DFT results

We ran rev-vdW-DF2 on a sheet of InRhBr6 in C2 (1 layer) and found that its calculated E_gap is 1.84 eV.
We ran DFT (LDA) on MgCdZnS3 in Imm2 and found that its calculated E_gap is 2.05 eV.
We ran optB88-vdW on AsS in C2/m and found that its calculated E_gap is 0.00 eV. Experiment gives AsS (α-realgar, P21/c) a band gap of 2.4 eV.
When Ti4Nb2Mo in P-1 is calculated with DFT (r2SCAN), the calculated E_gap is 0.00 eV.
We ran DFT (r2SCAN) on BaSc4Al5 in P4/mmm and found that its calculated E_gap is 0.00 eV.
We ran DFT (PBEsol) on a Ti2Ga3(100) slab in P4/m (film thickness 21.7 Å) and found that its calculated E_gap is 0.00 eV.
When ZrTi3Co2Ni2Ge4 in Pm is calculated with HISS, the calculated E_gap is 0.00 eV.
We ran hybrid DFT (HSE06) on a CaBiO2I(110) slab in Cmcm (film thickness 15.7 Å) and found that its calculated E_gap is 4.00 eV.